Calculated properties

crystal; symmetry; case; theory; remark; quadrupole coupling eQVzz/h of ⁵⁵Mn [MHz]
wurtzite GaN; P63mc; In on Ga's site next to Mn on Ga's site, charge 0, spin 2, about Cs symmetry, nucleus: Mn with 4 N at 1.92 to 2.03 Å, part of the defect and with the most spin; r²SCAN on HSE06 geometries; not checked against measurements; 48.8
zinc-blende SiGe; F-43m; Mn on Si's site, an ordered alloy, charge 0, spin 3/2, about C3v symmetry, nucleus: Mn with 4 Ge at 2.45 to 2.51 Å, part of the defect and with the most spin; DD-PBE0 on HSE06 geometries; "not checked against measurements; may be spin-contaminated; sensitive to the k-mesh; rough, as it's sensitive to the k-mesh"; -56.0